{"compound": "Ti4CN3", "space_group": "No. 12", "system": "+1.5% equibiaxial strain in (001)", "method": "GGA-PBEsol", "calculated E_gap [eV]": 0.00}
{"compound": "Ni4TiAl3", "space_group": "No. 229", "system": "in the Ni4Al3Sn lattice", "method": "GGA-PBEsol", "calculated E_gap [eV]": 0.00}